compound	case	method	remark	result
amorphous In-Zn-O with In:Zn = 5:1	In atom (bonded to 6 O; 3.58 Å from the defect) at an O vacancy (charge 0; the missing O was bonded to 3 In; nearest metals In at 1.8 Å, In at 1.9 Å, In at 2.2 Å, Zn at 3.4 Å and Zn at 3.5 Å)	HSE06 on r²SCAN geometries	such values missed their lab check, which had only other elements; a learned potential made the glass; it may ionize in a larger cell; includes a lasting rearrangement of the glass	quadrupole coupling C_Q of ¹¹⁵In -283 MHz
low-density amorphous structure of InGaZnO4 at 5.53 grams per cubic centimetre	In atom (with a share of the trapped electrons; neighbours O at 2.09, 2.23, 2.31 and 2.42 Å; nearest metal Zn at 2.79 Å; 1.69 Å from the defect) at an O vacancy with one H 2.7 Å away (charge -1; as H on metal; the missing O was bonded to 2 In and 1 Zn; the metals nearest to the vacant site are Zn at 1.7 Å, In at 1.7 Å, In at 2.3 Å, Zn at 3.2 Å and In at 3.3 Å)	r2SCAN meta-GGA	such values missed their lab check, which had only other elements; a learned potential made the glass; metals trap two of the electrons, and in HSE06 such forms are almost never as stable as charge +1	quadrupole coupling C_Q of ¹¹⁵In -235 MHz; field-gradient asymmetry η 0.58
amorphous phase of In-Ga-Zn-O with 3:1:1 cation stoichiometry	In atom (with a share of the trapped electrons; neighbours O at 2.14, 2.18, 2.22 and 2.23 Å; nearest metal Ga at 2.60 Å; 2.26 Å from the defect) at an O vacancy holding one H (charge -1; as H on metal; the missing O was bonded to 3 In and 1 Zn; nearest metals In at 2.0 Å, Zn at 2.2 Å, In at 2.3 Å, In at 2.3 Å and Ga at 3.0 Å)	r2SCAN meta-GGA	such values missed their lab check, which had only other elements; a learned potential made the glass; it may ionize in a larger cell; metals trap two of the electrons, and in HSE06 such forms are almost never as stable as charge +1; includes a lasting rearrangement of the glass	quadrupole coupling C_Q of ¹¹⁵In -237 MHz; field-gradient asymmetry η 0.12
amorphous In-Ga oxide (In:Ga = 1:2)	In atom (bonded to 5 O; 3.62 Å from the defect) at an O vacancy with one H 4.3 Å away (charge +1; as H on metal; the missing O was bonded to 1 In and 2 Ga; the metals nearest to the vacant site are Ga at 1.9 Å, In at 2.0 Å, Ga at 2.3 Å, In at 2.9 Å and Ga at 3.5 Å)	r2SCAN meta-GGA	such values missed their lab check, which had only other elements; a learned potential made the glass; the sign means little, as η is near 1	quadrupole coupling C_Q of ¹¹⁵In 113 MHz; field-gradient asymmetry η 0.93